Crystal & Symmetry & Theory & Spectral width of the hyperbolic regime [eV] & Mean interband ε″ (800–2500 nm) \\
\hline
SrY$_{3}$ & P$\bar{6}$m2 & r²SCAN & 0.00 & 27 \\
Sc$_{5}$IrGa$_{4}$ & P4/mmm & r²SCAN & 0.00 & 30 \\